Computed values

a-SiO₂ (4.1 OH/nm²), tricarbonyl(trimethylenemethane)ruthenium adsorbed on a full inhibitor layer of pivalic acid (bound by tBuCOOH + OH* → C5H9O2* + H2O; 2.8 per nm²), simulation cell cross-section 1.45 nm² | rev-vdW-DF2//r2SCAN+rVV10 (remark: not checked against measurements; one patch of a glass that a learned potential made; the slab has a lower form) | energy change on adsorption of the intact molecule (negative if bound): -0.56 eV